{"formula": "hydroxylated wurtzite ZnO(0001) (5.6 bridging OH/nm²)", "case": "surface Zn atom (bonded to 4 O; 1.3 Å below the adsorbate-free surface's top heavy atom; one of 4 alike) beside intact adsorbed C2H4, 0.92 nm⁻² coverage", "xc": "PBEsol ΔSCF on r2SCAN+rVV10 geometries", "remark": "the slab has an unscreened polarization field; the slab's own field lowers the top's lines by roughly 0.2 eV against the substrate's; a bond of the surface opens", "core-level Zn 2p3/2 binding-energy shift (relative to the substrate's own line) [eV]": 0.38}